Computed values

HSE06 predicts that tin dioxide (space group #62) has a calculated direct gap E_g^dir of 3.26 eV and a calculated E_gap with SO coupling of 3.27 eV. Measurements on SnO2 (P42/mnm) find a band gap of 3.6 eV (bulk) and a band gap of 3.5 eV (n-type electrode).